First-principles data

HISS predicts that near-interfacial V_O in an amorphous Al2O3/InGa3Zn2O8 bilayer, both layers amorphous (1.9 Å into the amorphous Al2O3 from interface 2, total charge +2, reaction: H in the O vacancy + H on a nearby anion → the vacancy + H2) (remark: one path at one site in one model; not checked against measurements) has an activation energy of the forward reaction of 1.19 eV, an E_a,rev of 0.61 eV and an energy change of the reaction (products minus reactants) of 0.58 eV. RPBE molecular dynamics gives one impact of a neutral 15 eV Ar atom on amorphous SiO2 with 1.4 free OH groups per nm² (incident along the normal, aimed at a point 0.1 Å from the middle of the widest gap between the top atoms, on a line that passes 0.78 Å from O 3.4 Å below the top and 1.48 Å from Si 3.7 Å below the top, slab at 0 K) (remark: not checked against measurements; one trajectory, not a mean; a learned potential made the glass) a maximum penetration depth of Ar below the topmost surface atom (negative if above it) of 2.62 Å and a greatest recoil energy of any of the slab's atoms of 4.39 eV. transition-state theory on r2SCAN+rVV10 gives the reaction WCl5 → WCl4* + Cl* at a full inhibitor layer of (dimethylamino)trimethylsilane (bound by SiMe3(NMe2) → SiC5H14N* + ½ H2; 2.0 per nm²) on bare W(110) (1.48 nm² cell, gas at 10 Pa) (remark: not checked against measurements; from a constrained structure, not a true saddle; the inhibitors move aside, over an unknown barrier; with estimated vibrations) an activation energy of the reaction from the adsorbed state, from the local Arrhenius slope at 400 °C of 0.50 eV, a log10 of the frequency factor for reaction of the adsorbed molecule in s⁻¹ at 400 °C of 13.2, a log10 of the first-order rate constant for reaction of the adsorbed species, in s⁻¹, at 400 °C of 9.5 and a log10(r_fwd / s⁻¹) per site at 400 °C, reverse reaction neglected of 4.0. binary-encounter-Bethe (BEB) theory on Hartree-Fock orbitals with an ωB97M-V threshold gives gaseous CH3C≡CH (name: propyne) (remark: not checked against measurements) a σ_ion (total, electron impact, 12 eV) of 0.439 Å², a σ_ion (total, electron impact, 15 eV) of 1.19 Å², a σ_ion (total, electron impact, 20 eV) of 2.59 Å², a σ_ion (total, electron impact, 30 eV) of 4.82 Å², a σ_ion (total, electron impact, 50 eV) of 6.68 Å² and a σ_ion (total, electron impact, 70 eV) of 7.05 Å². scalar-relativistic MP2 gives a single gas-phase pair of neutral H and Rh atoms (lowest electronic state found, unrestricted calculation) (remark: unlike r2SCAN's) a number of excess majority-spin electrons at a distance of 0.3 Å of 0.00, a number of excess majority-spin electrons at a distance of 0.35 Å of 0.00 and a number of excess majority-spin electrons at a distance of 0.4 Å of 0.00. LAK on r2SCAN geometries gives R3m InGaZnO4 with 25% of the Zn atoms replaced by Ti (3.1×10²¹ cm⁻³) (crystalline, Ga and Zn in distinct layers, ordered neutral dopants, lattice constants fixed at pristine r2SCAN values, SOC neglected) (remark: not checked against measurements; dopant states pin the Fermi level, so the carrier count is an estimate; the valence band edge is ill-defined) a mean energy of the lowest majority-spin Ti d level in the conduction band (above the valence band edge) of 3.77 eV, a bottom of the lowest majority-spin Ti d level in the conduction band (above the valence band edge) of 3.60 eV, a top of the lowest majority-spin Ti d level in the conduction band (above the valence band edge) of 3.93 eV, a degree of filling of the lowest majority-spin titanium d impurity level in the conduction band of 55 % and a share on Ti of the lowest majority-spin Ti d level in the conduction band of 83 %. HSE06 ΔSCF on r2SCAN+rVV10 geometries predicts that a surface Hf atom (bonded to 6 O, and to F of the adsorbate; 1.9 Å below the adsorbate-free surface's top heavy atom) beside intact adsorbed hexafluorobutadiene on hydroxylated monoclinic HfO2(-111), with 2.3 terminal OH and 2.3 bridging OH per nm² (coverage 0.76 per nm²) (remark: its lab check passed, but had no case like this; a bond of the surface opens; less sure for a transition metal in a compound) has a hafnium 4f7/2 core-electron binding energy shift (ΔCEBE) from the same level in the substrate of 0.21 eV. RPBE ΔSCF on r2SCAN+rVV10 geometries predicts that an N atom (in C2H6N; bonded to 2 C, and to Al and Ru of the surface) of reacted Sn(NMe2)4 (split into C6H18N3Sn (on Al and Ru) and C2H6N (on Al and Ru)) on clean (110)-oriented RuAl surface (adsorbate coverage of 1.00 per nm²) (remark: its lab check passed, but had no case like this; other products may be lower) has a BE(N 1s) relative to the Fermi edge with single-line experimental calibration of 398.22 eV.